Computed values

| compound | space group | case | functional | distance between the La-O neighbours that the load stretches most (at 25% tensile strain) [Å] | distance between the La-O neighbours that the load stretches most (at 26.2% tensile strain) [Å] | distance between the La-O neighbours that the load stretches most (at 27.5% tensile strain) [Å] |
|---|---|---|---|---|---|---|
| trigonal La2O3 | P-3m1, no. 164 | A-type structure, in tension along [10-10], other stresses relaxed | r²SCAN | 3.690 | 3.668 | 3.602 |